DFT-PBEsol run on α-cristobalite SiO2(101) slab bearing 4.9 single silanols (≡Si-OH) per square nanometer of surface, band of the O-H stretch of weakly hydrogen-bonded OH bonded to Hf and Si (one mode per cell) at the reacting site after the step O-HfCl3* + tBuOH → O-HfCl2(OtBu)* + HCl (earlier: HfCl4 binds at O-H and loses Cl as HCl), 1.6 nm² supercell (remark: not checked against measurements; the product may have lower forms; rough, from few k-points) finished: IIR per cell (in-plane, x + y) = 440 km/mol